We ran r2SCAN+rVV10 on ε-Cu3Sn (Pmmn) and found that its N(E) within ~0.2 eV of EF is 0.255 states/eV per atom. We ran PBE+D3(BJ) on a substitutional Cl impurity at the S site (site 3 of 4) in Mo4S4SeTe3 (P3m1) (doped with 8.33% chlorine) and found that its length of lattice vector a is 3.291 angstrom, its c is 25.56 angstrom, its ⟨dNN⟩ (dopant site, 3-fold coordination) is 2.509 angstrom and its volume change per atom is 0.051 %.